| Compound | Space group | Case | Theory | Remark | Result |
|---|---|---|---|---|---|
| SnAg3 | Pmmn, no. 59 | D0a structure, axes b < c < a, in tension along [100], other stresses relaxed | r2SCAN | - | strain energy (at 1% tensile strain) 0.4 meV/atom; strain energy (at 2.5% tensile strain) 2.3 meV/atom; strain energy (at 5% tensile strain) 7.9 meV/atom; strain energy (at 7.5% tensile strain) 14.6 meV/atom; strain energy (at 8.8% tensile strain) 18.2 meV/atom; strain energy (at 9.3% tensile strain) 19.8 meV/atom |
| amorphous Ta2O5 with 4.7 OH per nm² | - | surface O atom (bonded to 2 Ta, and to Ti of the adsorbate; 1.8 Å below the adsorbate-free surface's top heavy atom) beside the adsorbed product of the step O-H* + Ti(OiPr)4 → O-Ti(OiPr)3* + iPrOH, coverage 0.79 per nm² | r2SCAN on r2SCAN+rVV10 geometries | one small patch, and a learned potential made the glass; the surface is metastable, as it has a lower form; the product may have lower forms | Bader charge of O (ground state) -1.25 e; Bader charge of O (with the core hole, counting its charge) -0.78 e |
| amorphous In-Ga-Zn oxide (In:Ga:Zn = 5:1:3) | - | O atom (neighbours Zn at 1.98 Å (which has 4 O), In at 2.18 Å (5 O), In at 2.23 Å (6 O), In at 2.29 Å (5 O); 2.73 Å from the defect) at an O vacancy with one H 2.4 Å away (charge 0; as H on metal; the missing O was bonded to 2 In, 1 Ga and 1 Zn; the metals nearest to the vacant site are In at 2.0 Å, In at 2.0 Å, In at 2.6 Å, In at 3.3 Å and Ga at 3.5 Å) | LAK on r2SCAN geometries | a learned potential made the glass; the structure isn't a minimum in HSE06; it may ionize in a larger cell; this form is never the stable one in HSE06 | net s spin on the atom (in its PAW sphere) 0.011 electrons; net p spin on the atom (in its PAW sphere) 0.056 electrons |
| fluorinated bixbyite In2O3(111), with 3.4 F per nm² | - | ligand transfer F* + GaCl3 → Cl* + GaFCl2, which hands Cl to a top In atom (originally bonded to 3 O and 3 F), 1.78 nm² cell | RPBE//r2SCAN+rVV10 | not checked against measurements | energy of the most strongly bound state found (relative to the separated reactants) -0.86 eV; reaction energy (from the most strongly bound state found to the separated products) 1.01 eV |
| As vacancy near the interface of Al2O3 on As-terminated In0.5Ga0.5As(001) | - | 1.1 Å into the In0.5Ga0.5As from interface 1, the upper As-terminated (001) face of In0.5Ga0.5As against Al2O3 | HISS | one site in one model; a metastable level in HSE06; the same calculation in HSE06 missed its lab check | transition level above valence band of In0.5Ga0.5As (+3/+2) 0.67 eV; transition level above valence band of In0.5Ga0.5As (+2/+1) 0.11 eV |
| GaAs | F-43m, no. 216 | ordered alloy with selenium at a site fraction x = 1/8 on the arsenic sublattice, neutral Ga8As7Se cell of symmetry F-43m, in tension along [111], other stresses relaxed | r2SCAN | - | strain energy (at 13.2% tensile strain) 105.4 meV/atom; strain energy (at 13.8% tensile strain) 112.7 meV/atom; strain energy (at 14.4% tensile strain) 121.3 meV/atom; strain energy (at 15% tensile strain) 129.6 meV/atom |
| bare Ge(100), with buckled dimers (p(2×2)) | - | C atom (bonded to O and Co; one of 2 alike) of intact adsorbed CoCp(CO)2, coverage 0.78 per nm² | r2SCAN ΔSCF on r2SCAN+rVV10 geometries | not checked against measurements | initial-state part of the C 1s shift (relative to C bonded to O and Co in gaseous CoCp(CO)2) 1.72 eV |
| rutile TiO2 | - | Rh_Ti, charge +2, spin 3/2, about C2 symmetry, nucleus: O with 1 Rh at 1.97 Å and 2 Ti at 1.97 to 1.98 Å, 1.97 Å from the atom with the most spin, mean of 2 alike | r2SCAN on HSE06 geometries | the ground state is unsure; in a test radical the isotropic part was over 25% off the all-electron value | isotropic ¹⁷O hyperfine coupling a -1.55 MHz; axial ¹⁷O hyperfine coupling b (A∥ = a + 2b) -1.86 MHz |
| hydrolytic cleavage of the zirconium–oxygen bond of the ZrO2 model compound ZrF3-OZr(OH)3 by H3O⁺ in aqueous acid | - | 3 further explicit waters, etchant at 1 mol/L, hydrolysis | ωB97M-V/C-PCM//B3LYP-D4 | this method missed its lab check; the change with temperature is unreliable; the metal has fewer neighbors than in many solids, so may react far more easily than its film; the metal may hold too few waters; ωB97M-V's barriers on metals are below measured ones; forms with a further bridge, which can be much lower, were left out | log10 of the Eyring rate per bond in s⁻¹ (80 °C, 1 mol/L of etchant) 3.1; log10 of the Eyring rate per bond in s⁻¹ (160 °C, 1 mol/L of etchant) 4.9 |
| β-Si3N4(0001) bearing 6.0 NH2 groups and 6.0 NH groups per nm² | - | reaction N-H* + N-SiH2Cl* → (N)2SiH2* + HCl (later ligand exchange; following N-H* + SiH2Cl2 → N-SiH2Cl* + HCl; the grafted Si is bonded to one NH of the surface), 1.50 nm² cell | ωB97M-V//r2SCAN+rVV10 | r2SCAN+rVV10 missed its lab check on barriers; may be largely strain; other bonds change too; the path ends above the lowest product, and the step's own rise may be far lower | overall barrier (largest rise from any state to a later one, desorption included) 1.86 eV |
| Ir interstitial in a-La2O3 | - | charge -1, Fermi level at mid-gap, mean over cells' lowest sites | r2SCAN+rVV10 on r2SCAN geometries | not checked against measurements; a learned potential made the glass; charge or spin leaves the guest in some cells; an electronic state is unsure; the glass settled further in some cells | solution energy (against bulk Ir) 2.76 eV; solution energy (against a free Ir atom) -4.82 eV |
| TiZrPb2O6 | R3m, no. 160 | Ag_Zr | DD-RSH-CAM | less sure for a partly filled d or f shell | transition level above valence band (+3/+2) 0.81 eV; transition level below conduction band (+3/+2) 3.61 eV; transition level above valence band (+2/-2) 0.88 eV; transition level below conduction band (+2/-2) 3.54 eV; transition level above valence band (-2/-3) 1.07 eV; transition level below conduction band (-2/-3) 3.35 eV |
| gaseous Sn(CH2Ph)Cl3 | - | name: (benzyl)trichlorotin | G0W0@ωB97X-D3(BJ)//ωB97X-D3(BJ) | - | binding energy of occupied level 1 (counted from the highest, with levels of like energy grouped) 9.1 eV |
| F-substituted 2H-MoSe2 (P63/mmc, 1% of Se replaced, N_F = 3.2×10²⁰ cm⁻³) | - | bulk layered crystal, periodic array of neutral dopants, at the undoped r2SCAN+rVV10 lattice, site symmetry m, no spin-orbit coupling | LAK on r2SCAN+rVV10 geometries | not checked against measurements; another form is close in energy, and other methods may prefer it | theoretical mean energy of the majority-spin impurity band in the gap (above the valence band edge) 0.25 eV; theoretical bottom of the majority-spin impurity band in the gap (above the valence band edge) 0.25 eV; theoretical top of the majority-spin impurity band in the gap (above the valence band edge) 0.26 eV; filling of the majority-spin impurity band in the gap 100 %; share on F of the majority-spin impurity band in the gap 5 %; share on F's neighbors of the majority-spin impurity band in the gap 60 % |
| zinc-blende ZnS(110), with one H2S for each top Zn, a third of them split into SH and H | - | band of the free S-H stretch of hydrogen-bonded SH2 bonded to Zn (one mode per cell) at the reacting site before the step S-H* + HfCl4 → S-HfCl3* + HCl, 1.2 nm² cell | PBEsol | not checked against measurements | infrared intensity (per cell, field normal to the surface) 0.0 km/mol |
| oxidation of the Si–H bond in the silicon cluster model SiH(SiH3)2–H by HO2⁻ in aqueous solution | - | 2 further explicit waters, etchant at 1 mol/L, multistep oxidation | ωB97M-V/C-PCM//B3LYP-D4 | this method missed its lab check | Gibbs energy of the reactant complex relative to the separated reactants (25 °C) 26.3 kJ/mol; Gibbs energy of the first transition state relative to the separated reactants (Si-O forms, 25 °C) 26.4 kJ/mol; Gibbs energy of the intermediate relative to the separated reactants (adduct, 25 °C) 18.1 kJ/mol; Gibbs energy of the product complex relative to the separated reactants (25 °C) -413.7 kJ/mol |
| monoclinic Ga2O3 | - | C_O, threefold (two tetrahedral Ga neighbors) O site, charge -1, 1 unpaired electron, no free-carrier scattering, 1e20 defects/cm³ | PBEsol (partly with r2SCAN force constants) + T-matrix and Boltzmann transport | the same calculation in r2SCAN missed its lab check on dopants that give free carriers; the defect's scattering is probably a little low; leaves out scattering by the defect's spin or reorientation; the longest shear waves are probably too slow | mean phonon-defect scattering rate (1 THz) 0.11 ns⁻¹ |
| zincblende GaSb | - | V_Sb-Ga_Sb, charge -1 | r2SCAN | - | Bader charge of Ga (one atom 3.8 Å from the defect's centre) 0.29 e; Bader charge of Ga (one atom 4.1 Å from the defect's centre) 0.21 e; Bader charge of Ga (one atom 4.4 Å from the defect's centre) 0.22 e; Bader charge of Sb (one atom 4.8 Å from the defect's centre) -0.32 e; Bader charge of Sb (one atom 5.5 Å from the defect's centre) -0.31 e; Bader charge of Sb (one atom 5.6 Å from the defect's centre) -0.32 e |
| amorphous indium gallium zinc oxide with an atomic ratio of In:Ga:Zn = 1:1:2 | - | H atom (neighbours Ga at 1.66 Å (which has 4 O), In at 2.17 Å (4 O); nearest O at 2.38 and 2.51 Å) at an O vacancy with one H 2.2 Å away (charge 0; as H on metal; the missing O was bonded to 2 Ga and 1 Zn; the metals nearest to the vacant site are Ga at 1.9 Å, Zn at 2.5 Å, Ga at 2.7 Å, Zn at 3.1 Å and Zn at 3.2 Å) | r2SCAN | not checked against measurements; a learned potential made the glass; this form is never the stable one in HSE06 | isotropic ¹H hyperfine coupling 17.4 MHz; principal ¹H hyperfine value (smallest in size) 15.6 MHz; principal ¹H hyperfine value (middle in size) 15.7 MHz; principal ¹H hyperfine value (largest in size) 21.0 MHz |
| gallium zinc oxide (amorphous, 1 Ga per 5 Zn) | - | O atom (neighbours Zn at 1.88 Å (which has 4 O), Zn at 1.89 Å (3 O), Zn at 1.95 Å (4 O), Zn at 2.09 Å (5 O); 2.82 Å from the defect) at interstitial H (charge -1; as H on metal; nearest metals Zn at 1.6 Å, Zn at 1.8 Å, Zn at 3.0 Å, Zn at 3.0 Å and Zn at 3.2 Å) | r2SCAN | not checked against measurements; a learned potential made the glass; usually not the lowest form at this charge; without the cell's charged background, about 0.2 eV higher per unit of positive charge; with the core hole its sign may differ | initial-state O 1s binding-energy shift (relative to its element's mean in the defect-free film) -0.34 eV; initial-state O 1s binding-energy shift (relative to the same atom without the defect) -0.50 eV |
| ZrHfO4 | Pc, no. 7 | V_O-W_Hf, polar orthorhombic phase, Hf and Zr in alternate (001) planes, charge +1, spin 1/2, on the O site with 2 Hf and 2 Zr at a mean 2.19 Å, about C1 symmetry, nucleus: Zr with 7 O at 2.02 to 2.27 Å, 3.44 Å from the atom with the most spin | HSE06 | hardly checked against measurements for such a metal; the isotropic part is numerically unsure by about 3 MHz; the isotropic part lacks core polarization | principal ⁹¹Zr hyperfine value (smallest in size) -5.33 MHz; principal ⁹¹Zr hyperfine value (middle in size) -5.99 MHz; principal ⁹¹Zr hyperfine value (largest in size) -7.10 MHz |
| hexagonal La2O3 | P-3m1, no. 164 | Si_La-N_O, charge -1, spin 1/2, on the O site with 4 La at a mean 2.39 Å, about C1 symmetry, nucleus: Si with 3 O at 1.67 to 1.71 Å, 1 N at 1.70 Å and 1 La at 3.16 Å, part of the defect, 3.92 Å from the atom with the most spin | HSE06 | this charge is never the stable one; the cell is far too small for this state; the isotropic part lacks core polarization | principal ²⁹Si hyperfine value (smallest in size) -14.9 MHz; principal ²⁹Si hyperfine value (middle in size) -15.0 MHz; principal ²⁹Si hyperfine value (largest in size) -16.2 MHz |
| amorphous indium gallium zinc oxide with an atomic ratio of In:Ga:Zn = 1:3:6 | - | O atom (bonded to 2 In and 2 Zn; 2.92 Å from the defect) at an O vacancy holding two H (charge +2; as one H on metal and a hydroxyl; the missing O was bonded to 3 In and 1 Zn; nearest metals In at 2.2 Å, In at 2.4 Å, Zn at 2.5 Å, In at 3.1 Å and In at 3.2 Å) | r2SCAN | not checked against measurements; a learned potential made the glass; without the cell's charged background, about 0.2 eV higher per unit of positive charge; with the core hole its sign may differ | initial-state O 1s binding-energy shift (relative to its element's mean in the defect-free film) 0.66 eV; initial-state O 1s binding-energy shift (relative to the same atom without the defect) 0.45 eV |
| InAs | F-43m, no. 216 | in shear on (001) along [100], other stresses relaxed | RPBE | - | true shear stress (at 21% shear strain) 6.02 GPa; true shear stress (at 24.5% shear strain) 6.64 GPa; true shear stress (at 28% shear strain) 7.13 GPa; true shear stress (at 29.8% shear strain) 7.14 GPa; true shear stress (at 30.6% shear strain) 7.06 GPa; true shear stress (at 31.5% shear strain) 6.78 GPa |